Simulation summary

formula; system; theory; remark; result
intermediate in the aqueous cleavage of the Si-O bond of Si(OSi(OH)3)(OH)2-OSi(OH)3 (a cluster model of SiO2) by H3PO4; "3 further explicit waters, etchant at 1 mol/L, associative path; at this point: adduct"; B3LYP-D4/C-PCM; -; interatomic distance r(Si-O) for the bond to the departing group 1.649 Å
Si(100) 2×1 with both atoms of every dimer bearing one Cl; etch step Cl2(g) → Cl (held as an anion, near the surface but with no covalent bond to it) + Cl (on the site's own Si and its neighbour Si), with the surface's Si-Si parted (the first reaction of Cl2 near the Si-Si back bond of (*Si)2(*SiCl)SiCl), 1.18 nm² supercell; RPBE//r2SCAN+rVV10; "r2SCAN+rVV10 missed its lab check on barriers; another bond may react more easily"; "reaction barrier with respect to the adsorbed reactant 1.18 eV; transition-state energy vs. reactants at infinite separation 1.29 eV; activation energy of the reverse reaction 0.50 eV; effective activation energy Ea,eff (largest uphill climb from any state to a later one) 1.29 eV"
hexagonal boron nitride; Ru atom occupying a B lattice site (Ru(B)); r2SCAN+rVV10 with HSE06 band edges; -; "ZPL (h⁺ capture at q = -1) 3.32 eV; reorganization energy for hole capture by the q = -1 defect 0.69 eV; mean phonon energy ħω for hole capture at q = -1 89 meV; classical energy barrier for hole capture by multiphonon emission at charge -1 2.51 eV; FWHM at room temperature of the luminescence from hole capture by a centre of charge -1 0.60 eV"
amorphous SiO2 with 4.1×10¹⁴ OH/cm²; reaction GeH4 → GeH3* + H* (with the H going to the surface's O, opening one of the surface's Si-O bonds), 1.45 nm² supercell, gas pressure 10 Pa; transition-state theory on ωB97M-V//r2SCAN+rVV10; "r2SCAN+rVV10 missed its lab check on sticking probabilities; one patch of a glass that a learned potential made; the reference surface relaxed to a lower form; the slab has a lower form; with estimated vibrations"; log10 of the rate constant from the adsorbed state in s⁻¹ at 250 °C -13.3
gaseous LaH(OMe)2; name: hydridodimethoxolanthanum; ωB97X-D3(BJ); -; "Hirshfeld charge on La 0.98 e; Hirshfeld atomic charge of the terminal H on the La centre -0.30 e; Hirshfeld partial charge of each methoxide ligand -0.34 e"
Rh(C2H5)F5 on Rh(111); -; rev-vdW-DF2; some starts fell apart, so it may be short-lived; "Bader net charge Q_ads -1.20 e; work function change upon adsorption at one adsorbate per 1.01 nm² 1.13 eV; highest harmonic vibrational frequency of the adsorbate 3045 cm-1"
bare MgO(100); "Si atom (in H9NSi3; bonded to 3 H and N) of reacted trisilylamine (rearranged), coverage 0.71 per nm²"; r2SCAN+rVV10; other products may be lower; "Si-H bond length (min) 1.48 Å; max. Si-H bond distance 1.50 Å; Si-N bond distance 1.72 Å; z − z(top heavy atom of the adsorbate-free surface) 3.1 Å"
non-crystalline In–Ga–Zn oxide with [In]:[Ga]:[Zn] = 2:2:1; "O atom (bonded to 2 In, 1 Ga and 1 Zn; 2.77 Å from the defect) at interstitial H (charge -1; as H on metal; nearest metals In at 1.7 Å, Ga at 2.5 Å, Ga at 2.6 Å, Zn at 3.2 Å and Ga at 3.3 Å)"; HSE06 on r2SCAN geometries; "such values missed their lab check; a learned potential made the glass; usually not the lowest form at this charge; includes a lasting rearrangement of the glass"; oxygen-17 quadrupolar coupling C_Q 6.53 MHz